* PtScLi (space group Cmcm), (0 1 1) surface plane: r2SCAN+rVV10 surface energy per unit area 1.31 J/m²